Within HSE06+D3(BJ), GaAl<sub>2</sub>In<sub>9</sub>As<sub>12</sub> (Cm) (remark: doubtful: it includes the strain energy of another functional's geometry) is found to have a mixing energy relative to In<sub>3</sub>AlAs<sub>4</sub> and In<sub>3</sub>GaAs<sub>4</sub> in the R3m structure of 0.499 meV atom⁻¹.